Simulation summary

Formula; Space group; System; Theory; Remark; Result; measured
Mo₂N₆Nb₃Zr; P3m1, No. 156; (0001) plane strained biaxially by +1.2%; PBE; -; "density of states within about 0.4 eV of the Fermi level 0.402 states/eV per atom; energy relative to the unstrained cell 5.645 meV/atom; mean in-plane stress, positive in tension 6.809 GPa"; -
Fe5Si3; P63/mcm; -3.6% biaxial strain in the (0001) plane; PBE; -; "density of states within about 0.4 eV of the Fermi level 0.857 states/eV per atom; spin polarisation near the Fermi level -25.60 %; largest spin moment on one atom 1.558 μB"; unstrained Fe5Si3 (Mn5Si3 type, P63/mcm): ordered moment 1.55 μB (for Fe, other of two inequivalent Fe sites)
Cr3P; I-4; +1.5% biaxial strain in the (001) plane, other dimensions held; PBE; doubtful: the average over energy may be far from the value at the Fermi level itself, and can even change the other way; density of states within about 0.4 eV of the Fermi level 1.031 states/eV per atom; -
GaInNSb; P3m1, No. 156; at p = 1 GPa; LDA; -; density of states within about 0.4 eV of the Fermi level 0.283 states/eV per atom; -
CoO₂Zn; Cm, No. 8; under biaxial strain of -3% in the (001) plane, other dimensions fixed; PBEsol; doubtful; "density of states within about 0.4 eV of the Fermi level 0.501 states/eV per atom; energy relative to the unstrained cell 16.97 meV/atom"; -
NbS₈Ta₂W; P2/m, No. 10; -; PW91; -; density of states within about 0.4 eV of the Fermi level 0.581 states/eV per atom; -
Mo₄Si₈Ti₃Zr; C2, No. 5; uniaxially strained by -2.25% along [100]; r2SCAN; -; density of states within about 0.4 eV of the Fermi level 0.545 states/eV per atom; -
La₃N₃O₄Ta₂; I4̄m2, No. 119; -; r²SCAN+SOC; -; density of states within about 0.4 eV of the Fermi level 0.254 states/eV per atom; -